Relaxed structures from a DFT study of interstitial H in amorphous In-Ga-Sn oxide (In:Ga:Sn = 1:1:1)

They can include metastable forms and reference structures, such as a clean host or a free molecule. Learned potentials proposed many of the starting structures, and made any amorphous part.

A periodic cell (Ga19HIn19O95Sn19, charge -1), relaxed in HSE06:
153
Lattice="12.4756 0 0 0 12.4756 0 0 0 12.4756" pbc="T T T"
O 8.017 7.243 0.096
O 12.414 10.032 0.074
O 11.172 0.295 0.237
Sn 9.841 6.316 0.226
In 2.008 10.567 0.257
O 3.307 5.868 0.405
Sn 7.595 1.292 0.475
O 4.364 1.899 0.51
Sn 0.61 4.255 0.505
O 5.915 5.045 0.533
Sn 4.195 3.97 0.624
O 2.226 3.13 0.659
O 3.82 11.681 0.773
O 6.371 12.299 0.843
O 11.667 5.65 0.877
In 4.515 7.614 0.94
O 9.529 10.258 0.972
Ga 10.537 1.922 1.058
O 5.941 9.336 1.166
O 2.885 8.821 1.293
Sn 2.698 1.213 1.42
O 9.039 4.925 1.544
O 6.853 2.656 1.647
Ga 7.24 4.48 1.624
Sn 11.231 9.263 1.551
In 7.923 8.868 1.664
O 9.049 0.734 1.848
Sn 5.416 11.048 1.976
H 5.576 6.943 2.172
O 1.228 5.064 2.32
O 9.795 7.934 2.324
O 0.91 1.32 2.387
O 11.229 3.128 2.423
O 0.273 8.12 2.36
O 1.625 10.855 2.437
Ga 12.405 6.335 2.482
O 4.041 3.661 2.629
Ga 1.862 9.066 2.791
O 7.423 10.545 3.045
O 3.946 0.923 3.067
Ga 9.984 4.357 3.243
Ga 8.365 12.171 3.223
In 5.575 2.319 3.261
O 6.549 4.492 3.34
O 11.38 10.454 3.284
In 0.303 12.039 3.47
Ga 0.131 2.547 3.559
O 11.105 5.939 3.646
O 7.463 7.773 3.664
O 4.565 10.746 3.688
In 2.738 4.69 3.848
O 6.768 0.504 3.851
In 6.001 6.341 4.048
O 3.954 6.413 3.984
O 9.126 2.852 4.06
Sn 9.516 7.236 4.247
O 8.819 5.413 4.278
O 11.799 1.255 4.622
O 1.305 3.386 4.647
O 2.091 8.78 4.566
O 9.565 12.066 4.635
Sn 3.607 12.142 4.668
O 1.848 0.412 4.755
O 9.249 9.144 4.955
In 7.045 9.361 4.994
In 7.665 3.929 5.16
O 6.046 2.662 5.303
O 1.769 5.921 5.342
Sn 10.661 10.478 5.312
In 9.888 1.57 5.519
O 4.968 8.613 5.467
Sn 3.283 7.376 5.588
Ga 6.561 0.234 5.675
O 0.057 11.304 5.669
O 11.389 4.085 5.809
O 6.688 5.643 5.916
O 11.952 8.886 5.985
O 4.709 0.664 6.074
O 3.671 4.061 6.211
O 9.94 6.867 6.206
O 3.148 10.784 6.154
O 6.266 10.916 6.193
Sn 1.323 9.765 6.263
In 0.632 0.869 6.363
Sn 0.795 4.503 6.374
O 8.047 0.893 6.468
O 8.956 3.273 6.802
Ga 4.722 9.929 6.759
Sn 4.8 2.567 6.852
O 7.325 8.295 6.943
Sn 10.159 4.972 7.074
O 4.452 6.683 7.121
O 2.162 8.117 7.068
Ga 11.277 7.742 7.212
O 10.017 10.697 7.272
O 11.174 1.06 7.438
O 0.794 2.704 7.361
O 11.935 6.084 7.562
Sn 6.61 6.501 7.693
O 2.021 0.415 7.898
Ga 8.012 1.997 7.957
Sn 3.639 5.127 8.063
In 8.771 9.15 8.121
O 6.203 2.215 8.234
O 1.66 5.036 8.159
O 8.612 5.635 8.224
O 1.192 10.131 8.255
O 5.607 4.878 8.531
O 4.332 9.512 8.512
O 3.709 2.981 8.557
Ga 11.871 2.438 8.672
O 11.042 4.083 8.819
O 10.534 8.32 8.789
In 10.712 11.963 8.823
Ga 2.387 1.863 9.046
O 8.561 0.475 9.101
In 2.397 8.405 9.153
Sn 2.058 11.516 9.395
O 8.486 3.021 9.535
O 6.834 7.434 9.477
In 12.454 5.655 9.58
O 3.305 6.533 9.635
O 7.689 10.065 9.555
Ga 8.928 4.817 9.864
O 0.855 2.297 9.962
O 0.56 7.666 9.958
In 5.755 9.258 10.013
O 0.235 12.011 10.028
O 3.244 0.52 10.141
O 10.919 1.382 10.075
In 5.998 3.459 10.084
Ga 7.492 11.784 10.107
O 10.401 10.679 10.486
O 5.765 11.366 10.532
Ga 9.184 1.674 10.583
In 11.603 8.956 10.681
O 2.524 10.04 10.684
O 7.342 4.983 10.816
O 10.233 5.59 10.884
O 4.153 4.077 11.043
Ga 2.962 5.56 11.107
O 6.498 1.703 11.205
O 1.155 5.052 11.214
Ga 6.749 6.653 11.27
Sn 0.096 1.035 11.397
O 5.287 7.774 11.484
In 4.789 0.343 11.618
O 8.543 12.435 11.568
Ga 10.033 11.423 12.146
O 9.169 2.437 12.305
O 1.627 0.27 12.443
O 11.968 2.707 12.427
O 10.79 8.031 12.365

A periodic cell (Ga19HIn19O95Sn19, charge -1), relaxed in r2SCAN:
153
Lattice="12.4756 0 0 0 12.4756 0 0 0 12.4756" pbc="T T T"
O 1.78 0.228 0.04
O 11.076 8.053 0.13
O 11.229 0.251 0.238
Sn 9.799 6.44 0.181
In 2.213 10.434 0.319
Sn 7.627 1.409 0.548
O 4.178 1.912 0.468
Sn 3.95 3.941 0.472
O 3.422 5.947 0.581
O 2.025 3.207 0.715
Sn 0.338 4.299 0.684
O 4.046 11.354 0.691
Ga 10.574 1.864 1.024
H 8.258 7.278 1.009
In 4.77 7.532 1.016
O 9.651 10.24 1.045
O 0.295 10.386 0.978
O 11.436 5.665 1.143
O 6.249 0.187 1.238
Ga 7.08 4.689 1.193
O 8.917 4.9 1.335
Sn 2.509 1.368 1.504
O 3.022 8.712 1.485
O 6.026 9.146 1.501
O 7.021 2.897 1.82
Sn 11.357 9.262 1.76
O 9.092 0.793 1.878
O 6.061 6.04 1.941
In 8.097 8.931 1.877
Sn 5.535 10.988 2.022
O 0.687 1.299 2.36
O 11.109 3.129 2.378
O 1.142 5.167 2.383
O 4.058 3.648 2.492
O 0.302 8.047 2.668
O 9.91 8.116 2.728
Ga 12.22 6.3 2.768
O 3.854 0.737 2.893
In 5.502 2.059 3
Ga 1.962 8.949 2.971
O 7.51 10.639 3.027
Ga 9.678 4.3 3.088
O 2.088 10.847 3.156
Ga 8.415 12.262 3.283
O 11.387 10.487 3.43
In 0.344 11.992 3.485
Ga 12.405 2.533 3.621
In 2.761 4.684 3.797
O 10.778 5.743 3.753
O 7.349 7.811 3.78
O 6.852 0.604 3.933
O 4.924 10.758 3.882
O 8.244 5.33 3.953
In 6.152 6.031 4.027
O 4.109 6.349 4.135
O 9.161 2.874 4.243
Sn 9.264 7.141 4.371
O 1.212 3.409 4.474
Sn 3.413 11.931 4.467
O 1.884 0.626 4.713
O 11.766 1.182 4.684
O 5.738 3.22 4.725
O 2.159 8.575 4.741
O 9.537 12.048 4.722
In 6.74 9.328 5.022
O 9.145 9.134 5.306
O 1.719 5.938 5.38
Sn 10.663 10.448 5.365
In 7.647 3.649 5.458
Ga 6.51 0.147 5.693
In 9.948 1.453 5.689
O 0.13 11.238 5.695
O 4.722 0.757 5.822
Sn 3.308 7.171 5.833
O 4.82 8.586 5.846
O 3.241 3.891 5.884
O 6.673 5.431 5.999
O 11.893 8.794 6.028
O 11.655 3.932 6.053
O 3.025 10.823 6.132
O 9.859 6.591 6.17
Sn 1.292 9.636 6.297
In 0.748 0.77 6.39
Sn 1.159 4.3 6.413
O 6.26 10.89 6.365
O 7.956 0.924 6.48
Sn 4.674 2.708 6.451
O 7.282 8.077 6.756
Ga 4.567 10.094 6.865
O 9.168 3.106 6.954
Sn 10.314 4.819 7.181
Ga 11.076 7.653 7.181
O 4.402 6.271 7.347
O 2.244 8.135 7.286
O 10.103 10.851 7.313
O 6.416 2.913 7.394
O 11.377 0.935 7.517
O 1.036 2.573 7.495
O 11.823 6.11 7.749
Sn 6.573 6.395 7.702
In 8.545 9.397 7.723
O 2.193 0.321 7.889
Ga 7.916 2.04 7.996
O 8.669 5.53 8.302
O 1.014 10.202 8.28
O 3.841 2.964 8.379
O 1.715 5.032 8.356
O 10.124 8.351 8.554
Ga 11.978 2.317 8.732
O 4.146 10.158 8.65
Sn 3.686 5.059 8.847
In 11.278 11.659 8.864
Ga 2.475 1.852 8.956
O 11.068 3.916 8.963
O 5.722 5.027 9.121
O 8.294 0.641 9.185
O 6.595 7.653 9.24
In 1.865 8.408 9.329
O 7.494 10.19 9.285
Sn 2.378 11.406 9.334
O 8.39 3.105 9.692
In 12.403 5.56 9.694
Ga 9.165 4.834 9.945
O 0.967 2.244 10.014
O 3.143 6.862 9.96
O 0.094 7.663 10.008
In 5.569 9.402 10.042
O 3.393 0.525 10.12
O 10.976 1.206 10.085
O 0.518 11.948 10.121
Ga 7.504 11.765 10.168
In 6.406 3.679 10.51
Ga 9.241 1.604 10.551
In 10.728 8.531 10.551
O 10.472 10.622 10.551
O 3.53 4.315 10.846
O 2.546 9.921 10.751
O 10.526 5.565 10.941
Ga 7.187 7.082 10.882
O 5.889 11.309 10.91
O 7.767 5.334 11.14
O 6.478 1.715 11.317
O 8.849 7.77 11.268
Sn 0.213 0.972 11.44
Ga 2.646 5.908 11.409
O 0.926 5.32 11.53
O 5.678 7.909 11.605
O 8.546 12.386 11.646
In 4.756 0.348 11.714
Ga 10.062 11.396 12.186
O 9.211 2.422 12.256
O 11.945 2.68 12.385
O 5.798 4.349 12.376

A periodic cell (Ga19HIn19O95Sn19, charge -1), relaxed in HSE06:
153
Lattice="12.4756 0 0 0 12.4756 0 0 0 12.4756" pbc="T T T"
O 1.755 0.227 0.035
O 11.063 8.047 0.147
O 11.222 0.249 0.225
Sn 9.805 6.435 0.173
In 2.222 10.42 0.311
O 4.153 1.912 0.451
Sn 3.953 3.94 0.477
Sn 7.617 1.409 0.554
O 3.444 5.95 0.554
O 2.034 3.214 0.745
Sn 0.349 4.294 0.674
O 4.04 11.359 0.695
Ga 10.572 1.858 1.02
H 8.278 7.3 1.007
In 4.776 7.544 1.003
O 9.665 10.235 1.046
O 0.319 10.342 0.979
O 11.438 5.644 1.124
O 6.247 0.17 1.213
Ga 7.069 4.692 1.209
O 8.905 4.914 1.33
Sn 2.494 1.36 1.485
O 3.028 8.713 1.492
O 6.03 9.147 1.514
O 7.003 2.892 1.817
Sn 11.36 9.264 1.768
O 9.08 0.79 1.872
O 6.069 6.063 1.943
In 8.104 8.943 1.896
Sn 5.539 10.986 2.014
O 0.694 1.277 2.375
O 11.097 3.108 2.386
O 1.144 5.171 2.365
O 4.084 3.684 2.488
Ga 12.22 6.295 2.742
O 0.296 8.043 2.667
O 9.908 8.143 2.754
O 3.821 0.789 2.899
In 5.492 2.077 3.017
Ga 1.954 8.954 2.97
O 7.507 10.65 3.013
Ga 9.676 4.303 3.082
O 2.077 10.849 3.171
Ga 8.409 12.262 3.28
O 11.4 10.487 3.442
In 0.345 11.992 3.516
Ga 12.409 2.519 3.618
O 10.772 5.75 3.721
In 2.763 4.683 3.795
O 7.362 7.823 3.807
O 6.853 0.616 3.925
O 8.243 5.346 3.945
O 4.91 10.808 3.858
In 6.159 6.056 4.024
O 4.123 6.331 4.158
O 9.149 2.898 4.254
Sn 9.276 7.135 4.368
O 1.201 3.429 4.454
Sn 3.401 11.945 4.45
O 1.87 0.613 4.735
O 11.763 1.191 4.703
O 5.75 3.217 4.738
O 2.155 8.565 4.739
O 9.545 12.046 4.712
In 6.771 9.301 5.083
O 9.16 9.128 5.33
O 1.751 5.917 5.393
Sn 10.666 10.447 5.373
In 7.646 3.676 5.464
Ga 6.508 0.153 5.679
In 9.931 1.459 5.668
O 0.127 11.228 5.709
O 4.724 0.767 5.816
Sn 3.313 7.168 5.833
O 3.237 3.846 5.865
O 4.826 8.583 5.851
O 6.694 5.463 5.996
O 11.899 8.805 6.048
O 11.678 3.963 6.071
O 3.025 10.818 6.105
O 9.882 6.581 6.154
Sn 1.303 9.629 6.295
O 6.245 10.895 6.34
In 0.741 0.749 6.41
Sn 4.68 2.701 6.449
Sn 1.181 4.277 6.406
O 7.959 0.919 6.477
O 7.29 8.091 6.806
O 9.172 3.114 6.944
Ga 4.557 10.1 6.853
Sn 10.33 4.821 7.194
Ga 11.07 7.655 7.178
O 4.402 6.252 7.342
O 2.257 8.131 7.277
O 10.106 10.85 7.321
O 6.42 2.91 7.375
O 11.376 0.934 7.526
O 1.039 2.557 7.486
Sn 6.553 6.394 7.707
O 11.803 6.126 7.781
In 8.569 9.397 7.756
O 2.191 0.304 7.895
Ga 7.92 2.048 7.984
O 1.719 5.011 8.344
O 8.683 5.53 8.292
O 1.058 10.178 8.276
O 3.832 2.954 8.365
O 10.144 8.36 8.566
O 4.155 10.159 8.642
Ga 11.987 2.317 8.724
Sn 3.68 5.044 8.84
In 11.233 11.691 8.88
Ga 2.478 1.833 8.953
O 11.087 3.914 8.959
O 5.712 5.001 9.104
O 8.276 0.658 9.19
O 6.565 7.636 9.249
In 1.863 8.397 9.32
O 7.5 10.195 9.292
Sn 2.366 11.396 9.337
O 8.385 3.116 9.694
In 12.397 5.561 9.698
Ga 9.147 4.85 9.942
O 3.125 6.842 9.944
O 0.963 2.217 10.006
O 0.105 7.657 10.032
In 5.577 9.415 10.023
O 3.381 0.505 10.125
O 10.959 1.21 10.087
O 0.497 11.947 10.098
Ga 7.495 11.777 10.167
In 6.407 3.693 10.523
Ga 9.227 1.617 10.554
In 10.746 8.533 10.564
O 10.473 10.616 10.559
O 2.527 9.918 10.743
O 3.541 4.309 10.843
O 10.515 5.549 10.943
Ga 7.189 7.103 10.888
O 5.874 11.326 10.88
O 7.746 5.347 11.123
O 6.478 1.731 11.33
O 8.868 7.749 11.258
Sn 0.2 0.96 11.428
Ga 2.649 5.89 11.398
O 0.933 5.293 11.517
O 5.691 7.951 11.604
O 8.538 12.386 11.64
In 4.755 0.351 11.714
Ga 10.049 11.396 12.186
O 9.204 2.409 12.264
O 11.967 2.664 12.403
O 5.798 4.345 12.387

A periodic cell (Ga19HIn19O95Sn19, charge -1), relaxed in r2SCAN:
153
Lattice="12.4756 0 0 0 12.4756 0 0 0 12.4756" pbc="T T T"
O 10.914 7.976 0.028
O 12.383 10.044 0.149
O 11.168 0.245 0.208
O 8.232 7.717 0.176
O 3.543 5.776 0.297
Sn 9.818 6.347 0.271
In 2.004 10.42 0.325
Sn 7.521 1.38 0.496
O 4.218 1.793 0.531
Sn 4.141 3.808 0.46
Sn 0.508 4.259 0.643
Ga 7.194 4.664 0.759
In 4.651 7.498 0.838
O 3.787 11.539 0.912
Ga 10.526 1.848 1.015
O 2.157 3.148 0.986
O 11.529 5.568 1.111
O 9.549 10.266 1.066
O 2.901 8.59 1.326
O 6.238 0.163 1.353
O 8.95 4.907 1.426
Sn 2.555 1.176 1.527
O 5.851 9.142 1.451
O 6.17 6.044 1.574
O 7.017 2.934 1.701
Sn 11.228 9.224 1.658
O 9.016 0.781 1.872
In 7.944 8.929 1.855
Sn 5.415 10.981 2.052
O 0.68 1.145 2.322
O 1.284 5.313 2.262
O 11.058 3.046 2.385
O 4.413 3.866 2.485
O 9.774 7.882 2.457
O 1.579 10.632 2.48
O 0.171 8.034 2.58
Ga 12.246 6.241 2.725
Ga 1.882 8.838 2.839
O 3.842 1.072 3.119
In 5.643 2.208 3.122
Ga 9.691 4.26 3.072
O 7.369 10.623 3.064
O 11.264 10.447 3.343
Ga 8.321 12.234 3.254
Ga 12.399 2.404 3.522
In 0.292 11.893 3.49
In 2.802 4.619 3.627
In 6.182 6.019 3.686
O 10.8 5.716 3.754
O 7.308 7.813 3.778
O 4.586 10.854 3.813
O 8.217 5.371 3.936
O 6.836 0.661 4.008
O 4.18 6.344 3.952
O 9.13 2.941 4.287
O 1.144 3.437 4.258
Sn 9.31 7.123 4.303
O 2.172 8.599 4.624
O 1.796 0.454 4.667
O 11.713 1.144 4.671
Sn 3.611 12.29 4.733
O 9.416 12.031 4.763
O 5.888 3.389 4.943
O 9.199 9.08 4.981
O 1.772 5.885 5.178
In 6.972 9.273 5.231
Sn 10.6 10.43 5.358
In 7.788 3.958 5.543
O 3.164 3.59 5.637
O 0.071 11.188 5.646
In 9.881 1.495 5.66
Sn 3.347 7.12 5.652
Ga 6.558 0.231 5.784
O 4.942 8.507 5.922
O 4.801 0.956 5.989
O 11.724 3.983 6.001
O 11.859 8.782 6.019
O 3.016 10.834 6.069
Sn 1.241 4.238 6.242
O 9.805 6.642 6.236
Sn 1.301 9.601 6.239
O 6.15 10.954 6.214
O 6.956 5.724 6.259
In 0.664 0.727 6.357
O 7.908 1.166 6.534
Sn 4.733 3.006 6.619
Ga 4.539 10.077 6.809
O 9.192 3.272 7.004
O 4.112 5.837 7.029
O 7.644 8.464 7.089
Sn 10.504 4.867 7.227
O 2.375 8.121 7.181
Ga 11.02 7.772 7.289
O 10.06 10.838 7.328
O 1.073 2.532 7.389
O 11.298 1.036 7.474
O 2.111 0.269 7.834
O 11.861 6.265 7.808
O 6.332 2.993 7.936
Sn 7.49 6.646 7.916
Ga 8 2.186 8.114
O 1.516 4.992 8.214
O 1.042 10.081 8.231
O 3.849 2.927 8.432
H 2.376 4.622 8.463
O 9.064 5.612 8.534
In 8.729 9.586 8.53
Sn 4.691 6.928 8.574
O 4.072 10.266 8.593
Ga 12.067 2.373 8.675
Ga 2.499 1.796 8.893
O 10.463 8.511 8.86
In 11.03 11.881 8.871
O 11.184 3.936 8.959
O 7.147 10.689 9.132
O 8.427 0.681 9.184
O 6.11 5.585 9.238
In 1.966 8.403 9.261
Sn 2.287 11.374 9.286
O 7.647 7.896 9.616
O 8.398 3.151 9.78
In 12.346 5.621 9.754
O 3.118 6.747 9.842
In 5.579 3.554 9.927
O 0.994 2.17 9.953
In 5.559 9.502 9.967
O 0.373 11.881 10.049
O 3.34 0.46 10.063
O 10.984 1.29 10.085
Ga 9.142 4.764 10.177
O 0.379 7.619 10.221
Ga 7.175 12.14 10.292
O 10.23 10.683 10.498
Ga 9.253 1.668 10.585
O 2.496 9.943 10.742
In 11.487 9.003 10.806
O 3.651 3.855 10.883
O 10.565 5.536 11.018
O 6.368 1.356 11.066
Ga 2.821 5.492 11.092
Ga 7.189 7.161 11.234
O 5.81 11.139 11.223
Sn 0.167 0.954 11.396
O 1.067 5.064 11.38
O 5.482 7.839 11.37
O 8.01 5.491 11.516
In 4.573 0.226 11.719
O 8.472 12.446 11.682
O 5.95 3.986 12.021
Ga 9.939 11.423 12.209
O 9.161 2.45 12.288
O 1.711 0.199 12.441
O 12.005 2.649 12.423

A periodic cell (Ga19HIn19O95Sn19, charge -1), relaxed in HSE06:
153
Lattice="12.4756 0 0 0 12.4756 0 0 0 12.4756" pbc="T T T"
O 1.69 0.201 0.015
O 10.903 7.95 0.057
O 11.182 0.245 0.223
O 8.242 7.685 0.196
O 12.402 9.999 0.17
O 3.536 5.778 0.259
Sn 9.814 6.316 0.255
In 2.011 10.421 0.338
Sn 4.136 3.817 0.438
Sn 7.523 1.354 0.488
O 4.189 1.804 0.523
Sn 0.503 4.262 0.629
Ga 7.178 4.646 0.721
In 4.638 7.508 0.791
O 2.151 3.167 0.946
O 3.811 11.494 0.879
Ga 10.525 1.847 1.024
O 11.518 5.547 1.104
O 9.582 10.248 1.052
O 2.9 8.58 1.338
O 6.216 0.175 1.359
O 8.928 4.907 1.423
O 5.858 9.119 1.447
Sn 2.53 1.227 1.528
O 6.14 6.027 1.534
O 6.981 2.922 1.653
Sn 11.235 9.213 1.674
In 7.96 8.939 1.841
O 9.011 0.785 1.869
Sn 5.43 10.964 2.02
O 1.246 5.255 2.295
O 0.685 1.165 2.359
O 11.05 3.037 2.411
O 4.385 3.853 2.47
O 9.768 7.919 2.497
O 1.577 10.627 2.496
O 0.171 8.015 2.58
Ga 12.228 6.228 2.715
Ga 1.875 8.835 2.846
O 7.381 10.638 2.982
O 3.819 1.076 3.103
In 5.638 2.191 3.095
Ga 9.674 4.263 3.067
Ga 8.321 12.226 3.237
O 11.277 10.441 3.355
In 0.292 11.898 3.495
Ga 12.405 2.429 3.555
In 6.184 6.069 3.619
In 2.818 4.62 3.66
O 10.769 5.723 3.732
O 7.303 7.839 3.787
O 4.606 10.868 3.78
O 8.183 5.396 3.94
O 6.843 0.651 3.994
O 4.208 6.322 4.022
O 9.104 2.967 4.289
O 1.218 3.379 4.304
Sn 9.3 7.129 4.309
O 2.156 8.593 4.635
O 1.792 0.429 4.681
O 11.711 1.166 4.699
O 9.424 12.028 4.746
Sn 3.599 12.266 4.689
O 5.906 3.282 4.96
O 9.188 9.075 5.026
O 1.808 5.861 5.201
In 6.96 9.213 5.298
Sn 10.591 10.43 5.364
In 7.762 3.972 5.545
In 9.858 1.497 5.634
O 0.057 11.19 5.646
O 3.23 3.631 5.711
Sn 3.332 7.144 5.679
Ga 6.577 0.2 5.757
O 4.8 0.882 5.97
O 11.769 4.013 5.979
O 4.919 8.517 5.96
O 11.85 8.796 6.03
O 3.007 10.829 6.036
O 9.81 6.622 6.22
Sn 1.283 9.619 6.243
O 6.165 10.928 6.206
Sn 1.283 4.211 6.27
O 6.934 5.707 6.295
In 0.67 0.724 6.369
O 7.91 1.139 6.538
Sn 4.763 2.882 6.617
Ga 4.523 10.11 6.808
O 9.206 3.257 6.971
O 7.631 8.418 7.124
Sn 10.527 4.844 7.206
O 3.998 5.966 7.166
O 2.325 8.152 7.192
Ga 11.007 7.766 7.281
O 10.064 10.825 7.337
O 1.073 2.522 7.409
O 11.32 1.003 7.496
O 11.833 6.264 7.811
O 2.107 0.279 7.854
O 6.37 3.032 7.916
Sn 7.509 6.599 7.936
Ga 8.01 2.178 8.11
H 2.404 5.453 8.118
O 1.571 4.964 8.202
O 1.033 10.122 8.229
O 3.951 2.771 8.444
O 9.078 5.559 8.51
In 8.733 9.556 8.529
Sn 4.701 7.041 8.648
O 4.067 10.336 8.583
Ga 12.063 2.336 8.692
Ga 2.486 1.812 8.914
O 11.231 3.931 8.929
O 10.47 8.515 8.851
In 11.081 11.836 8.871
O 8.386 0.677 9.198
O 6.077 5.628 9.217
O 7.178 10.639 9.189
In 1.925 8.442 9.269
Sn 2.288 11.393 9.297
O 7.728 7.82 9.613
In 12.347 5.62 9.73
O 8.46 3.13 9.761
O 3.089 6.786 9.849
In 5.509 3.613 9.865
O 0.982 2.163 9.974
In 5.523 9.538 9.963
O 3.304 0.46 10.111
O 10.983 1.258 10.095
O 0.389 11.89 10.069
Ga 9.151 4.751 10.167
O 0.357 7.618 10.205
Ga 7.186 12.121 10.319
O 10.284 10.669 10.512
Ga 9.253 1.639 10.585
O 2.486 9.948 10.735
In 11.468 8.966 10.839
O 3.627 3.861 10.862
O 10.565 5.53 11.005
O 6.398 1.317 11.124
Ga 2.793 5.485 11.058
Ga 7.212 7.166 11.234
O 5.792 11.146 11.215
Sn 0.168 0.95 11.411
O 1.042 5.078 11.373
O 5.509 7.852 11.358
O 8.015 5.478 11.506
In 4.575 0.235 11.732
O 8.495 12.414 11.69
O 5.921 3.998 11.969
Ga 9.973 11.416 12.209
O 9.161 2.421 12.288
O 12.012 2.642 12.444

A periodic cell (Ga19In19O95Sn19), relaxed in r2SCAN:
152
Lattice="12.4756 0 0 0 12.4756 0 0 0 12.4756" pbc="T T T"
O 1.648 0.156 0
O 8.189 7.643 0.03
O 12.437 10.088 0.143
Sn 9.876 6.449 0.239
O 11.12 0.252 0.264
In 2.044 10.409 0.335
O 4.164 1.702 0.479
O 3.543 5.704 0.485
Sn 4.21 3.712 0.553
Sn 0.551 4.223 0.64
Sn 7.598 1.599 0.763
Ga 7.241 4.628 0.839
O 3.834 11.528 0.889
O 2.198 3.129 1.01
O 11.623 5.648 0.954
In 4.625 7.473 1.012
Ga 10.619 1.876 1.12
O 9.504 10.301 1.069
O 9.019 4.972 1.341
O 2.882 8.596 1.359
O 6.248 0.348 1.47
Sn 2.556 1.113 1.536
O 5.869 9.142 1.466
O 6.149 5.947 1.605
Sn 11.236 9.288 1.595
In 7.955 8.885 1.756
O 9.1 0.815 1.973
Sn 5.485 11.021 1.996
O 7.228 3.057 2.137
O 9.801 7.866 2.347
O 0.723 1.211 2.407
O 11.209 3.132 2.449
O 1.186 5.176 2.372
O 0.183 8.071 2.501
O 1.639 10.732 2.515
O 4.419 3.756 2.577
Ga 12.232 6.298 2.618
Ga 1.85 8.917 2.842
O 7.421 10.603 3.008
O 3.823 0.97 3.149
Ga 9.729 4.277 3.053
In 5.652 2.054 3.173
O 11.308 10.425 3.338
Ga 8.396 12.184 3.29
In 0.275 11.933 3.534
Ga 0.093 2.517 3.636
In 2.833 4.711 3.611
O 10.84 5.755 3.676
O 7.368 7.777 3.665
In 6.235 5.996 3.76
O 4.707 10.812 3.782
O 8.304 5.339 3.899
O 4.2 6.394 3.875
O 6.904 0.547 4.08
O 9.232 2.926 4.281
Sn 9.348 7.119 4.255
O 1.473 3.311 4.519
O 2.126 8.654 4.607
O 11.805 1.235 4.723
O 9.553 12.026 4.731
Sn 3.591 12.105 4.723
O 1.818 0.369 4.764
O 5.89 3.056 5.03
O 9.184 9.061 4.962
In 6.949 9.276 5.062
O 1.932 5.87 5.221
In 7.774 3.841 5.441
Sn 10.602 10.389 5.384
In 9.936 1.488 5.649
Sn 3.423 7.266 5.585
O 4.934 8.634 5.581
O 0.042 11.185 5.696
Ga 6.632 0.11 5.838
O 4.788 0.72 6.049
O 11.713 4.098 6.024
O 6.722 5.556 5.954
O 11.836 8.778 6.062
O 9.844 6.65 6.18
O 3.086 10.751 6.183
O 3.51 4.095 6.337
Sn 1.282 9.59 6.283
O 6.252 10.852 6.308
In 0.633 0.725 6.421
Sn 1.207 4.324 6.361
O 8.037 0.99 6.569
Sn 4.814 2.647 6.697
O 7.372 8.239 6.945
Ga 4.64 9.936 6.855
O 9.159 3.238 6.985
O 2.263 8.017 7.091
O 4.551 6.613 7.21
Sn 10.369 4.908 7.255
Ga 10.968 7.778 7.323
O 9.899 10.741 7.311
O 11.239 1.052 7.519
O 1.052 2.561 7.451
Sn 6.692 6.488 7.744
O 2.038 0.235 7.884
O 11.763 6.259 7.884
O 6.351 2.634 7.955
Ga 8.083 2.066 8.104
O 1.695 5.084 8.209
Sn 3.695 5.154 8.286
In 8.502 9.337 8.326
O 1.089 9.978 8.282
O 8.599 5.584 8.356
O 3.863 2.866 8.585
O 4.186 9.638 8.612
Ga 12.001 2.398 8.738
Ga 2.426 1.769 8.936
O 5.652 5.069 8.943
O 10.301 8.473 8.888
In 10.574 11.988 8.888
O 11.147 3.992 8.969
O 8.599 0.611 9.232
In 2.292 8.323 9.199
O 7.177 10.6 9.214
Sn 1.997 11.375 9.394
O 7.019 7.745 9.477
O 8.293 3.116 9.816
In 12.302 5.723 9.822
O 3.286 6.561 9.802
O 0.944 2.136 10.002
O 3.192 0.372 10.088
In 5.806 3.225 10.066
Ga 8.834 4.897 10.057
O 0.489 7.721 10.123
In 5.586 9.432 10.136
O 0.145 11.826 10.074
O 10.939 1.385 10.16
Ga 7.176 12.109 10.286
O 6.102 1.176 10.548
O 10.14 10.736 10.577
Ga 9.228 1.751 10.715
In 11.57 9.14 10.706
O 2.535 9.965 10.751
O 10.295 5.66 10.894
O 3.932 3.96 11.018
Ga 2.911 5.535 11.234
Ga 6.967 7.076 11.224
Sn 0.098 0.906 11.425
O 1.124 5.055 11.371
O 7.536 5.336 11.363
O 5.906 11.084 11.381
O 5.318 7.818 11.522
In 4.55 0.162 11.626
O 8.357 0.178 11.761
Ga 9.814 11.508 12.235
O 6.231 3.307 12.331
O 9.217 2.549 12.426
O 10.91 8.092 12.397
O 12.03 2.629 12.464
